DFT results

WTe2 [P-3m1] / r²SCAN+rVV10 / formation energy from the elements: -0.08 eV atom⁻¹ [lab value: WTe2 (Pmn21): formation enthalpy -38 kJ/mol (single crystal, 298.15 K, fluorine combustion calorimetry)]
CuBaF$_{4}$ [R-3, No. 148] / r²SCAN / formation energy from the elements: -3.00 eV atom⁻¹